NaO8V4 (I-4) | DFT (r2SCAN) | density: 4.12 g cm⁻³ | E_hull (compound itself excluded from the hull): 34 meV atom⁻¹ | cohesive energy per atom: 5.86 eV atom⁻¹ | density of states at the Fermi energy: 0.24 per eV per atom
beryllium selenate (BeSeO4) (I-4) | DFT (r2SCAN) | bulk modulus K: 34 GPa